First-principles data

Crystal & Space group & Method & Result \\
\hline
rhombohedral SrSc2Mg9 & R-3m & r²SCAN & logarithmic derivative of the magnetic moment with respect to volume 1.23; bulk modulus under hydrostatic loading 38.8 GPa \\
tetragonal PrMn2Si2 & I4/mmm & r²SCAN & mean Pr Bader volume 20.1 Å3; mean Mn Bader volume 14.0 Å3; mean Si Bader volume 21.1 Å3 \\
tetragonal Y2AgZnAs2O2 & P-4m2 & r²SCAN & interband ε2 at 3 eV 1.7; interband ε2 at 5 eV 11 \\
RbZr2(PO4)3 & R-3c & r²SCAN & pressure coefficient of the band gap dE_g/dP 49.3 meV/GPa; calculated dE_g/d ln V -6.00 eV; calculated change in the smallest direct energy gap per unit volumetric strain -5.98 eV; bulk modulus under hydrostatic loading 122 GPa \\
monoclinic Ca2MgPt2 & C2/c & r²SCAN & CIELAB lightness L* 78; a* value -1; b* coordinate in CIELAB colour space 10; CIELAB chroma 10 \\
rhombohedral Sr2LaN2 & R-3m & r2SCAN+rVV10 & reflectivity (450 nm) 25 %; reflectivity (550 nm) 24 %; reflectivity (633 nm) 24 %; reflectivity (650 nm) 24 % \\
hexagonal Zr3IrPtAuZn3 & P-6 & r²SCAN & mean atomic volume 17.5 Å^3/atom \\
trigonal NaLaHgF6 & P3 & r²SCAN & Na–F nearest-neighbor distance 2.29 Å; Hg–F nearest-neighbor distance 2.37 Å; La–F nearest-neighbor distance 2.41 Å \\
hexagonal La3NiFeS7 & P63 & r²SCAN & electron effective mass 13.00 m₀ \\
orthorhombic Ag3Au3Ga2 & Cmcm & r²SCAN & abs. cross section per particle volume (small sphere in water, 400–700 nm) 22 μm²/μm³; abs. cross section per particle volume (small sphere in water, 700–1350 nm) 1.9 μm²/μm³ \\
rhombohedral Ba2ZrW2N6 & R-3m & HSE & calculated Eg 1.76 eV \\
rhombohedral Ba2NBr & R-3m & r2SCAN+rVV10 & me* (∥ ab) 0.53 m₀; conduction-band effective mass along c 0.66 m₀ \\
orthorhombic Na3TlO2 & Pnma & r2SCAN shifted to the HSE06 gap & index of refraction for a-polarized light (589 nm) 2.30; refractive index at 589 nm for light polarized along b 2.32; real part of the refractive index for E ∥ c at 589 nm 2.28 \\
V2CoNiIr2Al2 & P-4m2 & r²SCAN & principal component of the electric field gradient at the vanadium site 0.65 ×10²¹ V/m²; EFG asymmetry parameter η at the V site 0.54; abs(CQ) for V 0.822 MHz; highest-frequency V NQR line 0.171 MHz; principal component of the electric field gradient at the cobalt site 1.23 ×10²¹ V/m²; EFG asymmetry parameter η at the Co site 0.00 \\
hexagonal Ca2Co12P7 & P-6 & r²SCAN & elastic stiffness constant C11 337 GPa; elastic stiffness constant C12 126 GPa; elastic stiffness constant C13 112 GPa; elastic stiffness constant C33 284 GPa; elastic stiffness constant C44 123 GPa \\
Zr2B & Cmcm & r²SCAN & mean Zr Bader volume 19.2 Å3; mean B Bader volume 12.2 Å3 \\